DFT results

TaMoCN (No. 25) was studied in HSE12, where its density of states within about 0.2 eV of the Fermi energy equals 0.046 states/eV per atom.

Within DFT-r2SCAN, Ti<sub>3</sub>MoAl<sub>4</sub> (No. 5) is found to have a density of states within about 0.2 eV of the Fermi energy of 0.793 states/eV per atom.

Ag4SnSb (P4/mmm) (+1.5% biaxial strain in the (110) plane, other dimensions held) was studied in DFT (LDA), where its density of states within about 0.2 eV of the Fermi energy equals 0.330 states/eV per atom, its E<sub>strained</sub> − E<sub>unstrained</sub> equals 6.611 meV per atom and its avg. in-plane stress (+ = tension) equals 3.524 GPa.

Within DFT-HSE06, MoZn (No. 11) is found to have a density of states within about 0.2 eV of the Fermi energy of 0.320 states/eV per atom and a mean carrier speed at the Fermi energy of 4.894 10⁵ m/s.

Within DFT-r2SCAN, Ni<sub>3</sub>InSi<sub>2</sub> (No. 191) is found to have a density of states within about 0.2 eV of the Fermi energy of 0.286 states/eV per atom, an unscreened plasma energy averaged over polarisation directions of 4.934 eV, an in-plane Drude plasma frequency of 3.577 eV, a Drude ħω_p (c-axis component) of 6.888 eV, a direction-averaged ρλ of 14.94 10⁻¹⁶ Ω m² and a resistivity–mean free path product in the basal plane of 23.54 10⁻¹⁶ Ω m².

Rh<sub>2</sub>ZnAl (No. 123) was studied in r²SCAN+D3(BJ), where its density of states within about 0.2 eV of the Fermi energy equals 0.251 states/eV per atom and its mean carrier speed at the Fermi energy equals 7.941 10⁵ m/s.

Zr<sub>4</sub>NiCu (No. 123) was studied in LAK, where its density of states within about 0.2 eV of the Fermi energy equals 0.625 states/eV per atom.

Within WC, zirconium nitride (No. 194) is found to have a density of states within about 0.2 eV of the Fermi energy of 0.279 states/eV per atom and a mean carrier speed at the Fermi energy of 4.842 10⁵ m/s.

CuMg<sub>3</sub>Zn<sub>2</sub> (No. 38) was studied in DFT-r2SCAN, where its density of states within about 0.2 eV of the Fermi energy equals 0.291 states/eV per atom.

Mo2GaC MAX phase (P63/mmc) (+2% biaxial strain in the (0001) plane, other dimensions held) was studied in DFT (LDA), where its density of states within about 0.2 eV of the Fermi energy equals 0.581 states/eV per atom, its E<sub>strained</sub> − E<sub>unstrained</sub> equals 13.43 meV per atom and its avg. in-plane stress (+ = tension) equals 8.180 GPa.

CaZr2Ir2 (I4/mmm) (-1.5% biaxial strain in the (001) plane) was studied in rev-vdW-DF2, where its density of states within about 0.2 eV of the Fermi energy equals 0.675 states/eV per atom, its E<sub>strained</sub> − E<sub>unstrained</sub> equals 4.798 meV per atom and its avg. in-plane stress (+ = tension) equals -2.461 GPa.

In2AgZn (P4mm) was studied in DFT (LDA), where its density of states within about 0.2 eV of the Fermi energy equals 0.348 states/eV per atom.

Fe<sub>2</sub>Mn<sub>3</sub>Ni (No. 12) (on the lattice of Fe2Pd3Ni) was studied in WC, where its density of states within about 0.2 eV of the Fermi energy equals 1.571 states/eV per atom, its near-E<sub>F</sub> spin polarization equals -18.43 % and its highest spin moment of any atom equals 3.258 Bohr magnetons.

chromium diarsenide (No. 12) (+4.5% uniaxial strain along [001]) was studied in OFR2, where its density of states within about 0.2 eV of the Fermi energy equals 0.322 states/eV per atom, its E<sub>strained</sub> − E<sub>unstrained</sub> equals 19.29 meV per atom and its uniaxial normal stress (compression negative) equals 9.275 GPa.

LaAl4 (I4/mmm) (on the lattice of SrAl4) was studied in DFT (LDA), where its density of states within about 0.2 eV of the Fermi energy equals 0.534 states/eV per atom.

Within rev-vdW-DF2, BaAgGaGe<sub>2</sub> (No. 119) is found to have a density of states within about 0.2 eV of the Fermi energy of 0.306 states/eV per atom.

ScTiAl6 (P-6m2) was studied in DFT-HSE06, where its density of states within about 0.2 eV of the Fermi energy equals 0.290 states/eV per atom.

Zr<sub>2</sub>RuRh (No. 225) was studied in SG4, where its density of states within about 0.2 eV of the Fermi energy equals 0.757 states/eV per atom, its mean carrier speed at the Fermi energy equals 3.906 10⁵ m/s, its isotropic shear modulus μ (Hill approximation) equals 45.31 GPa, its Hill Young's modulus E<sub>H</sub> equals 125.9 GPa, its C11 equals 227.4 GPa and its C12 equals 169.2 GPa.

TaW2ReP4 (C2) was studied in WC, where its density of states within about 0.2 eV of the Fermi energy equals 0.427 states/eV per atom.

HfTiBS (No. 164) was studied in MVS, where its density of states within about 0.2 eV of the Fermi energy equals 0.422 states/eV per atom.

Within WC, Y<sub>2</sub>MgAl (No. 123) (on the lattice of Y2ZnAl) is found to have a density of states within about 0.2 eV of the Fermi energy of 0.692 states/eV per atom and a mean carrier speed at the Fermi energy of 2.853 10⁵ m/s.

ZrSn2Se4Te2 (P3m1) was studied in r²SCAN+D3(BJ), where its density of states within about 0.2 eV of the Fermi energy equals 0.137 states/eV per atom.

YRhPtAu (No. 47) was studied in DFT-PBEsol, where its density of states within about 0.2 eV of the Fermi energy equals 0.746 states/eV per atom, its mean carrier speed at the Fermi energy equals 3.502 10⁵ m/s, its isotropic shear modulus μ (Hill approximation) equals 74.91 GPa, its Hill Young's modulus E<sub>H</sub> equals 196.2 GPa, its ν<sub>VRH</sub> equals 0.309 and its speed of sound (longitudinal, polycrystalline) equals 4.361 km/s.

Within DFT-HSE06, AgNi<sub>4</sub>Zn<sub>5</sub> (No. 123) is found to have a density of states within about 0.2 eV of the Fermi energy of 0.238 states/eV per atom.

Ca2InGaAs2 (P4mm) (at 3 GPa) was studied in HISS, where its density of states within about 0.2 eV of the Fermi energy equals 0.208 states/eV per atom.

ScIrZn2 (I4/mmm) was studied in optB88-vdW, where its density of states within about 0.2 eV of the Fermi energy equals 0.353 states/eV per atom and its mean carrier speed at the Fermi energy equals 6.526 10⁵ m/s.

Within AM05, ScRu2Ga (Fm-3m) is found to have a density of states within about 0.2 eV of the Fermi energy of 1.175 states/eV per atom and a mean carrier speed at the Fermi energy of 3.305 10⁵ m/s.

Within HSE12s, MgScRuCu (No. 216) is found to have a density of states within about 0.2 eV of the Fermi energy of 0.242 states/eV per atom and a mean carrier speed at the Fermi energy of 5.796 10⁵ m/s.

Within revTPSS, Ti<sub>3</sub>Cu<sub>2</sub>Al<sub>3</sub> (No. 156) is found to have a density of states within about 0.2 eV of the Fermi energy of 0.633 states/eV per atom, a near-E<sub>F</sub> spin polarization of -15.67 % and a highest spin moment of any atom of 0.840 Bohr magnetons.

Ti2WSi6 (C222) was studied in DFT-r2SCAN, where its density of states within about 0.2 eV of the Fermi energy equals 0.260 states/eV per atom.

Within vdW-DF-C09, AgAuIn2Bi2 (F222) is found to have a density of states within about 0.2 eV of the Fermi energy of 0.395 states/eV per atom.

TiTa<sub>2</sub>Si<sub>2</sub>C<sub>5</sub> (No. 156) was studied in DFT (LDA), where its density of states within about 0.2 eV of the Fermi energy equals 0.344 states/eV per atom.